Within r2SCAN+rVV10, a top Co atom (originally bonded to 5 Cl) carrying 1 en (en = ethylenediamine) on (10-14)-oriented CoCl2 surface (simulation cell with a 1.49 nm² cross-section parallel to the surface) is found to have a Bader charge of the Co atom of 1.23 e, a total Bader charge of the ligands of 0.22 e, an outward displacement of the Co atom of 0.20 Å, a length of the Co atom's shortest bond to the surface of 2.34 Å and a number of the Co atom's remaining bonds to the surface of 5.